First-principles data

Q: What does PBE0-D3(BJ)//ωB97X-D3(BJ) give for gas-phase Cr(CO)5(PH3) fragmentation yielding Cr(CO)5 and PH3 (remark: not checked against measurements)?
A: The BDE(0 K) is 1.59 eV.

Q: What does PBEsol on rescaled r2SCAN geometries give for cleavage fracture along a (100) sheet of C_i defects in cubic molybdenum in Im-3m, cubic (2.52 C atoms/nm² (1 per 4 primitive surface cells), charge-neutral supercell, cleaved between atomic layers 1.58 Å apart) (remark: not checked against measurements; may be of another magnetic state)?
A: The change in unrelaxed cleavage energy per C atom with respect to the pristine crystal is -1.65 eV, the maximum traction under rigid separation (estimated at the r2SCAN peak-traction opening) is 40.3 GPa and the relative change in peak traction compared with the pure crystal, estimated at the r2SCAN peak opening is -4.5 %.

Q: What does PBE0-D3(BJ)//ωB97X-D3(BJ) give for the post-reactive complex for IrH3F3 + AlH3 → IrH4F2 + AlH2F (ligand exchange, gas phase) (quartet electronic state) (remark: not checked against measurements; a species has a lower, rearranged form; strong spin-orbit coupling is left out; a species is a high-lying quartet, not what would really form)?
A: The H(298 K) − ΣH(free reactants, 298 K) is -441.2 kJ/mol.

Q: What does PBEsol ΔSCF on r2SCAN+rVV10 geometries give for a C atom (in C5H7O2; bonded to O and 2 C; one of 2 alike) of reacted acetylacetone (enol) (split into C5H7O2 (on Y) and H (on O)) on hydroxylated bixbyite Y2O3(111) substrate with 3.1 × 10¹⁴ bridging OH groups/cm² (θ = 0.52 nm⁻²) (remark: its lab check passed, but had no case like this; other products may be lower; less sure, as electrons probably drifted into a level that the hole pulls down)?
A: The C 1s core ionization energy (relative to the vacuum level of the surface with no adsorbate, calibrated using one experimental peak) is 291.11 eV.

Task: estimate the ωB97M-V/SMD//B3LYP-D4 with no outer waters result for the aqueous conversion of [Cr(C2HO4)(H2O)4]²⁺ (octahedral, quartet, ligand bound by 2 carboxyl O, protonated at carboxyl O) to [Cr(C2HO4)(H2O)5]²⁺ (octahedral, quartet, ligand bound by 1 carboxyl O, protonated at carboxyl O) (balanced by liquid water; ligand, in any protonation state: oxalate) (remark: not checked against measurements).
Answer: Gibbs energy change under standard-state conditions at 25 °C -1.0 kJ/mol

Q: What does HSE06 hybrid DFT give for Al on Ge's site next to Al on Ge's site in alpha-quartz GeO2 in P3121 (charge -1, spin 1/2, about C1 symmetry, nucleus: O with 1 Ge at 1.71 Å and 1 Al at 1.73 Å, 2.73 Å from the atom with the most spin)?
A: The smallest-magnitude principal value of the ¹⁷O hyperfine tensor is -0.61 MHz, the ¹⁷O A-tensor eigenvalue of intermediate magnitude is -0.78 MHz, the principal component of A(¹⁷O) with the largest absolute value is -25.2 MHz and the A_iso^core(¹⁷O) is 6.67 MHz.

Task: estimate the r2SCAN on HSE06 geometries result for Ni at the B position (NiB) in c-boron nitride (charge -1, spin 1, about Cs symmetry, nucleus: Ni with 4 N at 1.81 to 1.82 Å, part of the defect and with the most spin) (remark: not checked against measurements).
Answer: NQCC of ⁶¹Ni -57.8 MHz

Task: estimate the ωB97X-D3(BJ) result for the transition state of the gas-phase ligand exchange Cu(acac)2 + SiH(CH3)3 → CuH(acac) + Si(CH3)3(OC(CH3)(CHC(CH3)(O))) (doublet path; acac: acetylacetonate).
Answer: r_Si–O (forming bond) 2.03 Å and Mayer bond index for the forming Si-O bond 0.44

Q: What does r2SCAN+rVV10 give for the band of the bend of CH bonded to two C and Ru (mixed with the C-C stretch of CH bonded to two C and Ru; the highest in wavenumber of 6 such; 2 modes per cell) at the reacting site after the step RuCp2 → Ru(C5H5)* + C5H5* on p(2×2)-O on Ir(111) at a quarter monolayer in fcc hollows (simulation cell of 1.0 nm²) (remark: such values missed their lab check in r2SCAN+rVV10; the product may have lower forms)?
A: The position of the band's lowest-lying mode in the harmonic approximation is 1432 cm-1 and the max. harmonic freq. in the band is 1436 cm-1.

Task: estimate the DFT-LDA result for polar orthorhombic (Pca21) Hf0.5Zr0.5O2 with Pr on 12.5% of the cation sites and compensating vacancies on 3.12% of the O sites (stress-free, one quasi-random Hf14Zr14Pr4O62 cell) (remark: not checked against measurements).
Answer: a 5.226 Å, unit-cell parameter b 5.060 Å and cell parameter c 5.109 Å

Task: estimate the r2SCAN meta-GGA result for an O atom (bonded to 3 Ga; 3.70 Å from the defect) at interstitial H (charge -1; as H on metal; nearest metals Ga at 1.6 Å, Ga at 1.8 Å, Ga at 2.8 Å, Ga at 2.8 Å and Ga at 3.0 Å) in amorphous Ga2O3 (remark: such values missed their lab check; a learned potential made the glass; usually not the lowest form at this charge; includes a lasting rearrangement of the glass).
Answer: ¹⁷O QCC (C_Q) 4.64 MHz and EFG asymmetry parameter η 0.42

Task: estimate the rev-vdW-DF2 result for NH3 on F-precovered Ru(0001) (11.8 F/nm²) (A = 1.02 nm²) (remark: this method missed its lab check on clean surfaces).
Answer: energy of adsorption (negative = exothermic) -2.17 eV and shift in adsorption energy vs. the clean surface (positive if weaker) -0.98 eV

Q: What does r2SCAN meta-GGA give for an In atom (bonded to 6 O; 3.69 Å from the defect) at an O vacancy (charge +2; the missing O was bonded to 3 In and 1 Ga; nearest metals In at 2.0 Å, In at 2.2 Å, Ga at 2.4 Å, In at 2.8 Å and Zn at 3.6 Å) in low-density amorphous InGaZnO4 (4.75 g/cm³) (remark: such values missed their lab check, which had only other elements; a learned potential made the glass; includes a lasting rearrangement of the glass)?
A: The ¹¹⁵In NMR quadrupolar coupling parameter C_Q is -244 MHz and the EFG asymmetry parameter η is 0.62.

Task: estimate the r2SCAN+rVV10 result for a shorted capacitor of polar (Pca21) Hf0.5Zr0.5O2 (001) on Ti-ended TiN(111) and under RuAl(110) (8 cation planes thick, ordered alloy, rock-salt TiN and CsCl-type RuAl strained to fit the film, abrupt single-domain model, polarization counted from cubic fluorite, at the bottom electrode) (remark: this method missed its lab check; includes any change in the interface's bonding).
Answer: n-type Schottky barrier for P away from the electrode relative to P toward it 0.65 eV and effective screening length 0.055 Å

Q: What does r2SCAN+rVV10 give for a SnS2 monolayer capped by SnSSe (S-Sn-Se from the bottom), with the cap layer shifted 5/6 of the long in-plane cell diagonal from AbC CbA stacking (site labels read bottom to top with capitals for anions, layers strained to one common lattice, AbC AcB stacking at 1/3) (remark: not checked against measurements)?
A: The relative stacking energy (AbC AcB set to zero) is 49.22 meV per unit cell, the d_int (distance between the layers' facing atomic planes) is 3.478 Å and the potential step ΔV (upper minus lower vacuum) is 299.3 mV.

Task: estimate the DD-PBE0 on HSE06 geometries result for a pair made of interstitial Si and a Bi substitutional (Si_i–Bi_Si) in elemental silicon (charge 0, spin 1/2, about Cs symmetry, nucleus: Si with 4 Si at 2.33 to 2.37 Å, 5.27 Å from the atom with the most spin, mean of 2 alike) (remark: the isotropic part lacks core polarization).
Answer: Fermi-contact hyperfine coupling a for silicon-29 -22.3 MHz and silicon-29 dipolar hyperfine coupling constant (A∥ − A_iso)/2 -1.40 MHz